[rVV10] WMoS2Se2 in No. 12: bulk modulus = 52 GPa
[HSE06 hybrid DFT] Mo2Mn3Co in No. 166: bulk modulus = 314 GPa
[DFT (PBEsol)] Gd2Co2Pb5Si in No. 38: bulk modulus = 72 GPa
[PET-MAD-S 1.6 (machine-learned potential)] Bi6MoO12 in No. 148: bulk modulus = 66 GPa
[MACE-MPA-0 (machine-learned potential)] La4Pd3PtP2As2O4 in No. 42: bulk modulus = 86 GPa
[PET-MAD-S 1.6 (machine-learned potential)] Ag2AlF5 in No. 71: bulk modulus = 74 GPa
[SevenNet-0 (machine-learned potential)] Ba6Sc3AlO12 in No. 38: bulk modulus = 91 GPa
[DFT (PBEsol)] Nb2Mo3 in No. 123: bulk modulus = 242 GPa